Computed values

Calculations on the reaction BH3(g) → BH2* + H* (dissociative adsorption) at two bonded surface atoms (bare Si and bare Si) on Si(110) with H termination away from the reaction site (1.25 nm² surface cell) with RPBE//r²SCAN+rVV10 (remark: r2SCAN+rVV10 missed its lab check on barriers; a higher saddle may lie on the way; the saddle covers only a later part of the step) yield an activation barrier from the start of the path of 0.03 eV, a transition-state energy relative to the separated reactants of -1.34 eV and an energy barrier of the reverse step of 0.33 eV. With HSE06-D3(BJ)//r²SCAN+rVV10 with a CCSD(T) cluster correction, we obtain for the reaction O-MoCl4* + SiH4 → O-MoHCl3* + SiH3Cl (ligand swap with a co-reactant; following O-H* + MoCl5 → O-MoCl4* + HCl; the grafted Mo is bonded to one O of the surface) on alpha-cristobalite SiO2 (101) surface, single silanol coverage 4.9 /nm² (1.63 nm² surface cell) (remark: not checked against measurements) an activation barrier from the adsorbed state of 0.65 eV, a transition-state energy relative to the separated reactants of 0.47 eV, a ΔE‡_rev (adsorbed products) of 1.00 eV and an overall activation energy, largest rise from any state to a later one, with desorption included of 0.65 eV. Calculations on the ligand transfer F* + BCl3 → Cl* + BFCl2, which hands Cl to a top Al atom (originally bonded to 2 O and 2 F) on amorphous Al2O3 with 7.2 F per nm² (1.11 nm² cell) with HSE06-D3(BJ)//r²SCAN+rVV10 (remark: r2SCAN+rVV10 missed its lab check on barriers; a barrierless path may exist; a lower path may exist; one patch of a glass that a learned potential made; the surface is metastable, as it has a lower form) yield an intrinsic activation energy (relative to the adsorbed reactant) of 0.24 eV, a transition-state energy relative to the separated reactants of -0.30 eV, a barrier for the reverse step, starting from the adsorbed products of 0.59 eV and an overall energy barrier, desorption included (largest energy rise from any state to any later state) of 0.48 eV. Calculations on the etch step F2(g) → F (on a further Ge) + F (on its neighbour Si and the site's own Ge), with the surface's Si-Ge (the named bond) parted (the first reaction of F2 near the Ge-Si back bond of (*Si)2(*SiF)GeF) on (100)-(2×1) Si0.5Ge0.5 with one F on each dimer atom (at a site where one Si atom starts bonded to Si at 2.35, Ge at 2.39, Ge at 2.40, Ge at 2.40 Å, 1.22 nm² cell) with r²SCAN+rVV10 (remark: this method missed its lab check on barriers; another bond may react more easily; one random arrangement of the alloy) yield an intrinsic activation energy (relative to the adsorbed reactant) of 0.05 eV, a transition-state energy relative to the separated reactants of -0.22 eV, an Eb,rev of 4.84 eV and an overall activation energy, taken as the largest climb from any state to a later one of 0.05 eV. With optB88-vdW//r²SCAN+rVV10, we obtain for the reaction Mo(CO)5* + H2 → Mo(CO)5(H2) (which leaves the surface) on TiN(111), with a full layer of O in the places of the next N, and H on one O in three, carrying the product of Mo(CO)6 → Mo(CO)5* + CO (0.93 nm² supercell) (remark: not checked against measurements; the precursor's own reaction is doubtful) an Ea from the adsorbed state of 0.85 eV, a transition-state energy relative to the separated reactants of 0.71 eV and a reaction energy before product desorption, relative to the separated reactants of 0.14 eV. Calculations on the reaction H* + H* → H2(g) (recombinative desorption) at neighbouring atoms of two dimers in one row (Ge-H and Ge-H) on H-covered Ge(001)-2×1, strained by −3.0% in its plane (2.41 nm² surface cell) with r²SCAN+rVV10 (remark: this method missed its lab check on barriers) yield an Ea of 1.66 eV, a ΔE‡_rev (adsorbed products) of 0.01 eV and an overall activation energy, largest rise from any state to a later one, with desorption included of 1.66 eV. Calculations on the reaction O-H* + Ru(acac)3 → O-Ru(acac)2* + Hacac (Ru(acac)3 = tris(acetylacetonato)ruthenium) on amorphous Ta2O5 film surface with an areal OH density of 4.7/nm² (1.27 nm² supercell) with HSE06-D3(BJ)//r²SCAN+rVV10 (remark: r2SCAN+rVV10 missed its lab check on barriers; crowded by its periodic images; one patch of a glass that a learned potential made; the slab has a lower form) yield an Ea from the adsorbed state of 1.78 eV and a transition-state energy relative to the separated reactants of -0.32 eV. Calculations on the reaction OH* + imidazole → N2C3H3* + H2O on amorphous HfO2 film surface with an areal OH density of 6.7/nm² (1.19 nm² supercell) with rev-vdW-DF2//r²SCAN+rVV10 (remark: r2SCAN+rVV10 missed its lab check on barriers; one patch of a glass that a learned potential made) yield an Ea from the adsorbed state of 0.70 eV and a transition-state energy relative to the separated reactants of -0.64 eV. With HSE06-D3(BJ)//r²SCAN+rVV10, we obtain for the etch step (*N)2(*NH)Si(NH2) + COF2(g) → (*N)2(*NH)SiF + NH2(COF)(g) (COF2 replacing NH2) on β-Si3N4(0001) surface with 6.0 NH2 and 6.0 NH groups per nm² (1.50 nm² surface cell) (remark: r2SCAN+rVV10 missed its lab check on barriers; a barrierless path may exist) an intrinsic activation energy (relative to the adsorbed reactant) of 0.67 eV, a transition-state energy relative to the separated reactants of 0.15 eV, a barrier for the reverse step, starting from the adsorbed products of 2.41 eV and an overall energy barrier, desorption included (largest energy rise from any state to any later state) of 0.71 eV. With r²SCAN on r²SCAN+rVV10 geometries, we obtain for the reaction Si-Si + H2 → Si-H + H-Si of one molecule with one Si-Si bond in a-SiC:H with 42 at.% H (modeled as Si40C44H60) (avg. over 3 typical bond sites) (remark: barely checked against measurements; the glass is a bond-switching model; probably about 0.2 eV too low, to judge by coupled cluster on molecules; at some sites a higher saddle may lie on the way; at some sites the search may have missed a lower form; at some sites the molecule is no longer intact at the start) an ETS − E(lowest state of the molecule beside the bond) of 2.40 eV. Calculations on the ligand transfer F* + BCl3 → Cl* + BFCl2, which hands Cl to a top Y atom (originally bonded to 8 F) on (010) YF3 (1.66 nm² surface cell) with r²SCAN+rVV10 (remark: this method missed its lab check on barriers; a lower path may exist; the saddle may be that of another motion) yield an intrinsic activation energy (relative to the adsorbed reactant) of 0.27 eV, a transition-state energy relative to the separated reactants of -0.71 eV, a barrier for the reverse step, starting from the adsorbed products of 0.13 eV and an overall energy barrier, desorption included (largest energy rise from any state to any later state) of 0.49 eV. Calculations on the reaction Hf(NMe2)4 → Hf(NMe2)3* + NMe2* (Hf(NMe2)4 = tetrakis(dimethylamido)hafnium) on W(110) (clean surface) (1.13 nm² supercell) with r²SCAN+rVV10 (remark: this method missed its lab check on barriers; a higher saddle may lie on the way) yield an Ea from the adsorbed state of 0.43 eV and a transition-state energy relative to the separated reactants of -3.58 eV. Calculations on the reaction AsH3(g) → AsH2* + H* (dissociative adsorption; AsH2 goes to the Si atom and H to the Sn atom) at the two atoms of one dimer (bare Si and bare Sn) on clean Si(001)-2×1 (2.36 nm² cell) with RPBE//r²SCAN+rVV10 (remark: r2SCAN+rVV10 missed its lab check on barriers; a lower path may exist) yield an activation barrier from the adsorbed state of 0.89 eV, a transition-state energy relative to the separated reactants of 0.38 eV and an energy barrier of the reverse step of 1.38 eV.